Q: What does DFT (r2SCAN) give for the calcium lanthanum nickel silicide CaLaNi$_{2}$Si$_{4}$ [No. 38]?
A: The elastic tensor component C$_{44}$ is 71.7 GPa, the elastic tensor component C$_{55}$ is 84.4 GPa and the elastic tensor component C$_{66}$ is 56.7 GPa.

Q: What does DFT (r2SCAN) give for UNa2Te2O10 [C2/m, No. 12]?
A: The elastic tensor component C$_{11}$ is 48.5 GPa, the elastic tensor component C$_{12}$ is 19.1 GPa, the elastic tensor component C$_{13}$ is 29.2 GPa, the elastic tensor component C$_{22}$ is 242 GPa, the elastic tensor component C$_{23}$ is 42.4 GPa and the elastic tensor component C$_{33}$ is 140 GPa.

Task: estimate the DFT (r2SCAN) result for La$_{4}$Au$_{3}$Al intermetallic [No. 25].
Answer: elastic tensor component C$_{11}$ 74.1 GPa, elastic tensor component C$_{12}$ 52.9 GPa, elastic tensor component C$_{13}$ 51.9 GPa, elastic tensor component C$_{22}$ 89.3 GPa, elastic tensor component C$_{23}$ 51.0 GPa and elastic tensor component C$_{33}$ 81.4 GPa

Q: What does DFT (r2SCAN) give for KBCF$_{6}$ [No. 14]?
A: The elastic tensor component C$_{11}$ is 31.2 GPa, the elastic tensor component C$_{12}$ is 8.7 GPa, the elastic tensor component C$_{13}$ is 13.8 GPa, the elastic tensor component C$_{22}$ is 38.3 GPa, the elastic tensor component C$_{23}$ is 9.3 GPa and the elastic tensor component C$_{33}$ is 36.4 GPa.

Task: estimate the DFT (r2SCAN) result for erbium oxyorthosilicate [No. 14].
Answer: elastic tensor component C$_{44}$ 67.6 GPa, elastic tensor component C$_{55}$ 45.3 GPa, elastic tensor component C$_{66}$ 64.8 GPa, elastic tensor component C$_{15}$ -20.5 GPa, elastic tensor component C$_{25}$ 3.1 GPa and elastic tensor component C$_{35}$ -26.4 GPa

Task: estimate the DFT (r2SCAN) result for TiPd$_{6}$Zn$_{5}$ intermetallic [No. 10].
Answer: elastic tensor component C$_{46}$ 19.2 GPa

Task: estimate the DFT (r2SCAN) result for Fe$_{2}$Rh intermetallic [No. 65].
Answer: elastic tensor component C$_{44}$ 127 GPa, elastic tensor component C$_{55}$ 127 GPa and elastic tensor component C$_{66}$ 82.6 GPa

Q: What does DFT (r2SCAN) give for B32 LiZn?
A: The elastic tensor component C$_{11}$ is 64.9 GPa, the elastic tensor component C$_{12}$ is 39.0 GPa and the elastic tensor component C$_{44}$ is 51.0 GPa.